2H-AlN, Se_N, spin state with total moment 0 μB for defect charge +1 and 1 μB for defect charge 0 by DFT (r2SCAN) (remark: such energies were too low in their lab check) -> E_opt (vertical), electron photoionization to the conduction band from charge 0 1.70 eV, vertical emission energy for radiative capture of a hole by the defect in charge state 0 3.21 eV
monoclinic ZrO2 (P2_1/c, monoclinic), La_Zr, spin state with total moment 2 μB for defect charge +1 and 1 μB for defect charge 0 by DFT (r2SCAN) (remark: the same atoms are lower as another defect; one charge would lose its carrier to a band; the host also self-traps holes; such energies were too low in their lab check) -> vertical photoionisation energy for hole release from charge state +1 0.84 eV
zinc-blende Si0.5Ge0.5 (F-43m, cubic), nearest-neighbor C_Si–V_Ge pair, ordered compound, not a random alloy, M_tot(q = -1) = 1 μB, M_tot(q = -2) = 0 μB by HISS (remark: the same atoms are lower as another defect; such values missed their lab check) -> E_opt (vertical), electron photoionization to the conduction band from charge -2 0.39 eV, vertical emission energy for radiative capture of a hole by the defect in charge state -2 0.96 eV, vertical photoionisation energy for hole release from charge state -1 1.32 eV
sphalerite ZnSe, V_Se, spin state with total moment 0 μB for defect charge +2 and 1 μB for defect charge +1 by DFT (r2SCAN) (remark: one charge is never the lowest (negative U); such energies were too low in their lab check) -> E_opt (vertical), electron photoionization to the conduction band from charge +1 1.38 eV, vertical emission energy for radiative capture of a hole by the defect in charge state +1 0.49 eV
B4 ZnO, Sb_Zn, total magnetic moment 0 μB for q = +3 and 1 μB for q = +2, metastable configuration at q = +2 by hybrid DFT (HSE06) (remark: one charge is never the lowest (negative U); such energies were too low in their lab check) -> E_opt (vertical), electron photoionization to the conduction band from charge +2 1.74 eV, vertical emission energy for radiative capture of a hole by the defect in charge state +2 0.81 eV
alpha-quartz SiO2 (P3_221, trigonal), nearest-neighbor P_Si–H_i pair, spin state with total moment 0 μB for defect charge +2 and 1 μB for defect charge +1 by DD-r2SCAN (remark: it has rearranged away from the named sites; one charge is never the lowest (negative U); the pair isn't bound at some charges; such values missed their lab check) -> E_opt (vertical), electron photoionization to the conduction band from charge +1 10.23 eV, vertical emission energy for radiative capture of a hole by the defect in charge state +1 0.35 eV
wurtzite GaN (P63mc), Li on Ga's site next to Zn on Ga's site, net spin 1 μB at charge 0 and 2 μB at charge -1, in a metastable form at charge -1 by HISS (remark: such values missed their lab check) -> E_opt (vertical), electron photoionization to the conduction band from charge -1 1.84 eV, vertical emission energy for radiative capture of a hole by the defect in charge state -1 2.22 eV